DFT results

Compound	System	Functional	Remark	Result
amorphous In-Ga oxide (In:Ga = 1:1)	O atom (neighbours Ga at 1.91 Å (which has 5 O), Ga at 1.93 Å (5 O), In at 2.31 Å (5 O), In at 2.50 Å (6 O); 2.71 Å from the defect) at interstitial H (charge -1; as H on metal; nearest metals In at 1.8 Å, In at 2.1 Å, Ga at 2.7 Å, In at 3.2 Å and Ga at 3.4 Å)	HSE06 ΔSCF on r2SCAN geometries	not checked against measurements; a learned potential made the glass; usually not the lowest form at this charge; includes a lasting rearrangement of the glass; without the cell's charged background, about 0.2 eV higher per unit of positive charge	core-level O 1s binding-energy shift (relative to its element's mean in the defect-free film) -0.09 eV
monoclinic-phase (001) HfO<sub>2</sub> on top of a-SiO<sub>2</sub>	O atom (bonded to 2 Si at 1.67 to 1.71 Å and 1 Hf at 2.79 Å; 5.0 Å from the defect's centre; 1.1 Å into the amorphous SiO2 from the interface) at an O vacancy (charge +2; 2.5 Å into the monoclinic HfO2 from the interface) in a stack	PBEsol ΔSCF on HSE06 geometries	atoms' shifts narrowly missed their lab check; one small model of the interface; includes this model's interface dipole	core-level O 1s binding-energy shift (relative to the mean line inside the monoclinic HfO2 without the defect) 2.07 eV; initial-state part of the O 1s shift (relative to the mean line inside the monoclinic HfO2 without the defect) 1.05 eV; final-state (screening) part of the O 1s shift (relative to the mean line inside the monoclinic HfO2 without the defect) 1.02 eV
TaN(001)/a-HfO<sub>2</sub>/TaN(001) stack with 4.8 extra O atoms per nm²	O atom (bonded to 1 Ta at 2.10 Å and 3 Hf at 2.12 to 2.34 Å; 2.6 Å from the defect's centre; 2.0 Å into the amorphous HfO2 from the electrode's outer plane) at an O vacancy (2.0 Å into the amorphous HfO2 from the electrode's outer plane) in a stack	r2SCAN ΔSCF	atoms' shifts narrowly missed their lab check; one small model of the interface; the stack has a lower, rebuilt form; includes a wider rearrangement of the stack; atoms move off their sites; the shift's zero is unsure by a few tenths of an eV	core-level O 1s binding-energy shift (relative to the mean line 3 to 5.5 Å from the metal in the amorphous HfO2 without the defect) 0.05 eV
clean (110)-oriented In<sub>0.5</sub>Ga<sub>0.5</sub>As surface	O atom (bonded to H and C, and to Ga of the surface) of intact adsorbed iPrOH, adsorbed at an areal density of 0.69/nm²	PBEsol ΔSCF on r2SCAN+rVV10 geometries	not checked against measurements; the alloy is an ordered stand-in	core-level O 1s binding-energy shift (relative to O bonded to H and C in gaseous iPrOH) -0.54 eV